| Formula | Symmetry | Functional | Result |
|---|---|---|---|
| Cu2Au4GaSb | R-3m, rhombohedral | r²SCAN | field gradient Vzz (Cu) 1.77 ×10²¹ V/m²; field gradient's asymmetry (Cu) 0.00; quadrupole coupling size (Cu) 9.40 MHz; highest NQR line (Cu) 4.70 MHz; field gradient Vzz (Ga) 1.98 ×10²¹ V/m²; field gradient's asymmetry (Ga) 0.00 |
| Rb2KAg3As2 | R-3m | r²SCAN+rVV10 | field gradient Vzz (Rb) 2.58 ×10²¹ V/m²; field gradient's asymmetry (Rb) 0.00; quadrupole coupling size (Rb) 8.32 MHz; highest NQR line (Rb) 4.16 MHz; field gradient Vzz (K) -0.72 ×10²¹ V/m²; field gradient's asymmetry (K) 0.00 |